(110) tetragonal Ca₃ZrPd₄ surface in P4/mmm, slab thickness = 7.2 Å / HSE06 (remark: doubtful: it includes the strain energy of another functional's geometry) / surface energy per unit area: 0.85 J/m²
(0001) rhombohedral Sn₂Se₃ surface in R3̄c, slab thickness = 6.5 Å / PBEsol / surface energy per unit area: 0.15 J/m²